DFT results

[PBEsol] NaO3 in Imm2, (100) surface, 9.3 Å film (remark: doubtful: the cells may differ in a second way, such as a distortion that only some of them made, so their differences needn't come from the stated change): work function φ = 5.19 eV
[PET-MAD-S 1.6 (machine-learned potential)] Hf4 Sc3 Zr4 in P-1, #2, neutral vacancy on the Hf sublattice (V_Hf) (next to 6 Hf, 1 Sc and 5 Zr), relative to the pure elements, supercell of 44 atoms: defect formation enthalpy ΔHf = 2.00 eV